Calculated properties

the reaction CH3OH* → CH2OH* + H* on Rh(111) precovered with 11.9 O per nm², 1.01 nm² cell; harmonic transition-state theory on RPBE//rev-vdW-DF2 (remark: the barrier may be too high, as the path starts above the reactants' lowest state; any barrier to entering the layer is left out); log10 of the reactive uptake coefficient at 300 °C, excluding site blocking by the layer: -12.9
reaction Sc(N(CH3)2)3* → Sc(N(CH3)2)2* + N(CH3)2* on Al/Sc-terminated Al3Sc(111) precovered with 3.4 N(CH3)2 per nm², 2.03 nm² cell; harmonic transition-state theory on optB88-vdW//rev-vdW-DF2 (remark: the same calculation in rev-vdW-DF2 missed its lab check on clean surfaces' barriers; the layer rearranges into a higher form than its reference, and a lower one may exist; may be too fast, as any rise to the separated fragments isn't counted); log10 of the reactive uptake coefficient at 300 °C, excluding site blocking by the layer: -4.6
the reaction N2H4* → NH2NH* + H* on Ru(0001) precovered with 11.8 F per nm², 1.02 nm² cell; harmonic transition-state theory on RPBE//rev-vdW-DF2 (remark: the barrier may be too high, as the path starts above the reactants' lowest state; any barrier to entering the layer is left out); log10 of the reactive uptake coefficient at 300 °C, excluding site blocking by the layer: -9.2
bond-breaking step SiH(CH3)3* → Si(CH3)3* + hydrogen adatom on molybdenum (110) with a preadsorbed CH3 density of 7.1 nm⁻², 1.12 nm² cell; harmonic transition-state theory on optB88-vdW//rev-vdW-DF2 (remark: the same calculation in rev-vdW-DF2 missed its lab check on clean surfaces' barriers; any barrier to entering the layer is left out; may be too fast, as any rise to the separated fragments isn't counted); log10 of the reactive uptake coefficient at 300 °C, excluding site blocking by the layer: -6.3
Ir(CH2CHCH2)3(a) → Ir(CH2CHCH2)2(a) + CH2CHCH2(a) on Ir(111) precovered with 5.6 × 10¹⁴ CO/cm², 1.61 nm² cell; harmonic transition-state theory on optB88-vdW//rev-vdW-DF2 (remark: the same calculation in rev-vdW-DF2 missed its lab check on clean surfaces' barriers; the barrier may be too high, as the path starts above the reactants' lowest state; any barrier to entering the layer is left out; no saddle was found on the path; may be too fast, as any rise to the separated fragments isn't counted); log10 of the reactive uptake coefficient at 300 °C, excluding site blocking by the layer: 0.0
surface step H2* → 2 H* over Si-terminated CoSi2(111) carrying 9.9 Cl per nm², 1.12 nm² cell; harmonic transition-state theory on RPBE//rev-vdW-DF2 (remark: the layer has a lower arrangement that the search missed; the barrier may be too high, as the path starts above the reactants' lowest state; the surface itself rearranges; counts from the reactant's rearranged layer; the top may be too high, as its layer is in a higher form than the reactant's; may include a further rebuilding of the surface; DFT didn't follow the whole path); log10 of the reactive uptake coefficient at 300 °C, excluding site blocking by the layer: -19.5
reaction Ni(CH2CHCH2)(Cp)* → Ni(CH2CHCH2)* + (Cp)* on Ni/Si-terminated NiSi(111) precovered with 4.3 I per nm², 1.16 nm² cell; harmonic transition-state theory on optB88-vdW//rev-vdW-DF2 (remark: the same calculation in rev-vdW-DF2 missed its lab check on clean surfaces' barriers; the layer rearranges into a higher form than its reference, and a lower one may exist; any barrier to entering the layer is left out; DFT didn't follow the whole path; may be too fast, as any rise to the separated fragments isn't counted); log10 of the reactive uptake coefficient at 300 °C, excluding site blocking by the layer: -2.4